Computed values

At the r2SCAN+rVV10//rev-vdW-DF2 level, SiH2Cl2 adsorbed on C54-TiSi2(111) with Si termination (remark: the same calculation in rev-vdW-DF2 missed its lab check on binding energies; some starts fell apart, so it may be short-lived) shows a harmonic free energy of adsorption at 10 Pa (200 °C) of 0.71 eV, a harmonic free energy of adsorption at 10 Pa (300 °C) of 0.95 eV and a harmonic free energy of adsorption at 10 Pa (400 °C) of 1.19 eV. According to optB88-vdW//rev-vdW-DF2, SiI2 adsorbed on Si-terminated TiSi(210) (axes b < c < a) (remark: the same calculation in rev-vdW-DF2 missed its lab check on binding energies; a bond is so stretched that an adsorbate may be little more than its pieces) has a harmonic free energy of adsorption at 10 Pa (200 °C) of -1.57 eV, a harmonic free energy of adsorption at 10 Pa (300 °C) of -1.30 eV and a harmonic free energy of adsorption at 10 Pa (400 °C) of -1.04 eV. According to rev-vdW-DF2, CH2CHCCH adsorbed on Al/Rh-terminated RhAl(110) (remark: this method missed its lab check on binding energies) has a harmonic free energy of adsorption at 10 Pa (200 °C) of -0.93 eV, a harmonic free energy of adsorption at 10 Pa (300 °C) of -0.63 eV and a harmonic free energy of adsorption at 10 Pa (400 °C) of -0.33 eV. According to r2SCAN+rVV10//rev-vdW-DF2, Al/Ni-terminated NiAl(110) with adsorbed AlHI2 (remark: the same calculation in rev-vdW-DF2 missed its lab check on binding energies) has a harmonic free energy of adsorption at 10 Pa (200 °C) of -1.15 eV, a harmonic free energy of adsorption at 10 Pa (300 °C) of -0.88 eV and a harmonic free energy of adsorption at 10 Pa (400 °C) of -0.61 eV.